First-principles data

According to rev-vdW-DF2, MgCp2 on bare Ta(110) (coverage 0.81 per nm², reacted: split into MgC10H8 (on Ta) and 2 × H (on Ta), 2 Mg-C and 2 C-H bonds opened) (remark: the same calculation in r2SCAN+rVV10 missed its lab check; other products may be lower) has an energy of reactive adsorption from the gas phase, negative for exothermic adsorption of -4.54 eV.

At the PBEsol on HSE06 geometries level, a H–Si defect pair (H_i–Si_Zr) in monoclinic zirconia [P21/c] (charge 0, spin 1/2, about C1 symmetry, nucleus: O with 1 H at 1.00 Å and 3 Zr at 2.17 to 2.26 Å, 2.92 Å from the atom with the most spin) (remark: this charge is never the stable one) shows an isotropic ¹⁷O HFCC of -61.2 MHz, a uniaxial hyperfine constant b of the oxygen-17 nucleus (A∥ = a + 2b) of -13.1 MHz, a quadrupolar coupling constant χ of oxygen-17 of -5.20 MHz and an atomic spin population (Voronoi partitioning) of 0.075 electrons.

At the HSE06 level, N on O's site next to Ti on Hf's site in monoclinic HfO2 [P21/c] (charge 0, spin 1/2, on the O site with 3 Hf at a mean 2.08 Å, about C1 symmetry, nucleus: Hf with 6 O at 2.02 to 2.27 Å and 1 N at 2.22 Å, 2.22 Å from the atom with the most spin) (remark: this charge is never the stable one) shows an atomic spin population (Voronoi partitioning) of -0.005 electrons and a d contribution to the site's PAW-sphere spin magnetisation of -0.008 electrons.

According to r²SCAN+rVV10, a C atom (bonded to F and 2 C, and to Al of the surface) of intact adsorbed hexafluorobutadiene on bare AlN (10-10) substrate (θ = 1.08 nm⁻²) (remark: at best metastable, as a reacted form is lower) has a carbon–fluorine bond length of 1.41 Å, a min. C-C bond distance of 1.46 Å, a max. C-C bond distance of 1.57 Å, a length of the C-Al bond to the substrate of 2.07 Å and a height along the surface normal, measured from the adsorbate-free slab's topmost heavy atom of 2.0 Å.

According to r²SCAN molecular dynamics, one impact of a neutral 50 eV Kr atom on bare Si(100), with buckled dimers (p(2×2)) (incident along the normal, on a line that passes 1.79 Å from Si at the top and 0.84 Å from Si 1.4 Å below the top, slab at 0 K, depths below the host's highest atom, negative above it) (remark: one trajectory, not a mean) has a projectile kinetic energy at 38.1 fs of 30.69 eV, a projectile kinetic energy at 39.6 fs of 28.63 eV, a projectile kinetic energy at 116.7 fs of 1.61 eV, a projectile kinetic energy at 314.7 fs of 1.48 eV, a projectile kinetic energy at 524.7 fs of 1.28 eV and a projectile kinetic energy at 704.7 fs of 1.42 eV.

According to r2SCAN, 3C-SiC (F-43m) with B on 1.56% of the Si sites (7.6×10²⁰ cm⁻³) (periodic array of neutral dopants, at the undoped r2SCAN lattice, no spin-orbit coupling) (remark: the same calculation in HSE06 missed its lab check) has an optical effective mass of the undoped host at the same hole concentration in the rigid-band approximation of 0.688 m₀ and a ħω_p (unscreened, undoped host in the RBA, equal hole density) of 1.23 eV.

According to LAK on r²SCAN geometries, a Ga atom (with a share of the trapped electrons; neighbours O at 1.86, 1.89 and 1.92 Å; nearest metal In at 2.62 Å; 2.09 Å from the defect) at an O vacancy holding one H (charge -1; as H on metal; the missing O was bonded to 2 In, 1 Ga and 1 Zn; nearest metals Ga at 2.1 Å, In at 2.1 Å, Zn at 2.5 Å, In at 2.5 Å and In at 3.6 Å) in amorphous multicomponent oxide with In, Ga and Zn cations in a mole ratio of 3:2:1 (remark: such values missed their lab check; a learned potential made the glass; metals trap two of the electrons, and in HSE06 such forms are almost never as stable as charge +1; includes a lasting rearrangement of the glass) has a nuclear quadrupole coupling constant C_Q of ⁷¹Ga of 37.5 MHz and a quadrupolar asymmetry parameter ηQ of 0.19.

According to r2SCAN, Rh on Ti's site in tetragonal SrTiO3 [I4/mcm] (net spin 3 μB at charge +2 and 2 μB at charge +1) (remark: depends on the cell's size; may include a distortion of the host itself) has a mass-weighted lattice relaxation ΔQ between the +2 and +1 charge states of 1.52 amu^½ Å and a largest atomic displacement between the +2 and +1 charge states of 0.07 Å.

At the ωB97M-V/SMD//B3LYP-D4 level, the aqueous cleavage of the Si-O bond of Si(CH3)(OH)2-OSiH3 (a cluster model of a low-k organosilicate) by H2O2 (keeping its O-O bond) (3 extra explicit H2O, [etchant] = 1 M, associative alternative to the lowest pathway found) (remark: this method missed its lab check) shows a free energy of activation ΔG_act (25 °C, max. rise from reactants or any prior minimum) of 101.7 kJ/mol.

At the LAK on r²SCAN geometries level, an O atom (bonded to 3 Ga at 1.82 to 1.86 Å) in amorphous gallium zinc oxide with an atomic Ga:Zn ratio of 1:1 (pristine, quenched model 7) (remark: such values missed their lab check; a learned potential made the glass) shows a C_Q (e²qQ/h) of ¹⁷O of 5.00 MHz.

According to HSE06 on r²SCAN geometries, an O atom (bonded to 4 Zn; 2.43 Å from the defect) at an O vacancy holding two H (charge 0; as two H on metals; the missing O was bonded to 2 In and 2 Zn; nearest metals In at 2.2 Å, In at 2.2 Å, Zn at 2.4 Å, Zn at 3.1 Å and Zn at 3.1 Å) in amorphous multicomponent oxide with In, Ga and Zn cations in a mole ratio of 2:1:3 (remark: such values missed their lab check; a learned potential made the glass) has a C_Q (e²qQ/h) of ¹⁷O of 2.70 MHz.

According to optB88-vdW//rev-vdW-DF2, the reaction TiCpCl3(g) + 7/6 Si3H8(g) → TiSi2(s) + 3/2 SiCl2(g) + 5/2 C2H2(g) + 14/3 H2(g) (remark: this method missed its lab check, putting depositions too far uphill) has a ZPE-uncorrected reaction energy (electronic energies only) of 7.88 eV, a ΔG_rxn (200 °C, each gas at 1 bar) of 3.38 eV, a ΔG_rxn (300 °C, each gas at 1 bar) of 2.55 eV and a ΔG_rxn (400 °C, each gas at 1 bar) of 1.72 eV.

According to rev-vdW-DF2//r²SCAN+rVV10, CHF3 adsorption on fluorinated rutile-phase SnO2(110) (4.7 F_t and 4.7 F_br per nm²) (not dissociated, surface concentration 0.78E14 cm-2) (remark: not checked against measurements; depends on the slab's thickness) has a ΔE_ads (negative means binding) of -0.24 eV.

According to r2SCAN, vacancy-assisted Na migration in titanium [P63/mmc] (occupying the Ti lattice site, associated with a missing Ti atom) (remark: not checked against measurements; a structure wasn't relaxed in its final electronic state) has a barrier to long-range 3D migration of 0.69 eV, a highest saddle-point energy for solute jumps, relative to the most stable solute–vacancy pair of 0.16 eV and a solute–vacancy binding energy (positive = attractive) of 0.40 eV.

According to HSE06 ΔSCF on r²SCAN geometries, an O atom (neighbours Zn at 1.89 Å (which has 4 O), Zn at 1.93 Å (3 O), Zn at 2.00 Å (4 O), Zn at 2.24 Å (4 O); 2.97 Å from the defect) at an O vacancy holding one H (charge +1; as H on metal; the missing O was bonded to 4 Zn; nearest metals Zn at 1.9 Å, Zn at 1.9 Å, Zn at 2.4 Å, Zn at 3.1 Å and Zn at 3.2 Å) in amorphous indium zinc oxide with an atomic In:Zn ratio of 1:2 (remark: not checked against measurements; a learned potential made the glass; without the cell's charged background, about 0.2 eV higher per unit of positive charge) has an O 1s core-level binding energy shift relative to the O average in the defect-free film of 0.02 eV.

At the r²SCAN on r²SCAN+rVV10 geometries level, a W atom (in F4HO2W; bonded to 4 F and O, and to O of the surface) of the adsorbed product of the step O-WF5* + H2O2 → O-WF4(OOH)* + HF (earlier: WF6 binds at O-H and loses F as HF) on α-cristobalite SiO2(101) surface with 4.9 single silanol groups per nm² (θ = 0.61 nm⁻²) (remark: the product may have lower forms; less sure, as electrons probably drifted into a level that the hole pulls down) shows a Q_Bader of W (final state, incl. core-hole charge) of 3.08 e and a Bader electrons gained by the adsorbate upon core-hole creation (overestimates the charge transfer) of 0.35.

According to harmonic transition-state theory on RPBE//rev-vdW-DF2, the reaction HI* → H* + I* on Ru(0001) precovered with 1.9 (MeCp) per nm² (periodic surface cell of 1.59 square nanometres) (remark: any barrier to entering the layer is left out) has a common logarithm of the reaction probability per surface collision from the gas phase at 300 °C, layer blocking not included of -3.8.

According to r2SCAN, B interstitial segregant at the (112)[1-10] symmetrical tilt grain boundary in C11b-type MoSi2 (one solute per 0.82 nm² of boundary area) (remark: not checked against measurements) has an E_seg at the most stable site, relative to a bulk MoSi2 interstitial site (negative = bound) of -1.34 eV.

At the r²SCAN + T-matrix and Boltzmann transport level, Re on a lattice site (Re_C) in carbon [Fd-3m] (defect charge +1, spin moment 2 μB, concentration 1·10²⁰ cm⁻³, neglecting scattering by free electrons and holes) (remark: this method missed its lab check on dopants that give free carriers; leaves out scattering by the defect's spin or reorientation) shows a drop in κ_lat at room temperature of 83 % and an excess thermal resistivity at room temperature of 2.1 m K/kW.

At the r2SCAN level, a Ga atom (bonded to 5 O; 3.33 Å from the defect) at an O vacancy (charge +2; the missing O was bonded to 2 In and 1 Ga; nearest metals In at 2.1 Å, Ga at 2.2 Å, In at 2.5 Å, In at 2.9 Å and In at 3.1 Å) in amorphous indium gallium oxide with an atomic In:Ga ratio of 1:2 (remark: not checked against measurements; a learned potential made the glass; includes a lasting rearrangement of the glass; without the cell's charged background, about 0.2 eV higher per unit of positive charge; with the core hole its sign may differ) shows a Ga 1s binding energy shift in the initial-state approximation, relative to the Ga mean in the pristine film of 0.33 eV and a change in the atom's initial-state Ga 1s binding energy on introducing the defect of 0.32 eV.

At the r²SCAN on HSE06 geometries level, a Cu-on-Ge substitution (Cu_Ge) in tetragonal germanium dioxide (charge -2, spin 1/2, about C2h symmetry, nucleus: O with 2 Ge at 1.82 to 1.83 Å and 1 Cu at 1.95 Å, 1.95 Å from the atom with the most spin, mean of 2 alike) shows a quadrupolar coupling constant χ of oxygen-17 of 7.42 MHz and an atomic spin population (Voronoi partitioning) of 0.076 electrons.

According to HSE06 on r²SCAN+rVV10 geometries, wurtzite GaN with Ca on 16.7% of the cation sites and Nb on 8.33% of the cation sites (stress-free, one quasi-random Ga36Ca8Nb4N48 cell, lowest unconstrained path found for polarization reversal in 48 formula units) (remark: not checked against measurements) has a ferroelectric switching barrier of 79.5 meV per formula unit.

At the r²SCAN+rVV10 level, the reaction In-O + NH3 → In-NH2 + H-O of one molecule with one In-O bond in amorphous In2O3 (at one 2.21 Å bond picked for a low transition state, with the attacked In bonded to 5 O, and the leaving O to 4 In at angles of 86°, 94° and 146° to the bond, with the molecule beside it, before it reacts) (remark: a learned potential made the glass; other bonds change too) shows a net Bader charge of the indium atom under attack of 1.88 e, a q_Bader(leaving O) of -1.29 e, a Bader charge on the N atom of the molecule of -1.38 e and a q_Bader(transferred H) of 0.49 e.

At the HSE06-D3(BJ)//r²SCAN+rVV10 level, the reaction O-H* + TiCl4 → O-TiCl3* + HCl (first ligand exchange) on amorphous Al2O3 with 7.2 OH per nm² (1.11 nm² cell) (remark: not checked against measurements; one patch of a glass that a learned potential made; other bonds change too) shows an E(separated products) − E(separated reactants) of -1.19 eV, an E(adsorbed products) − E(separated reactants), before desorption of -1.41 eV and a ΔE_des of the gaseous product of 0.23 eV.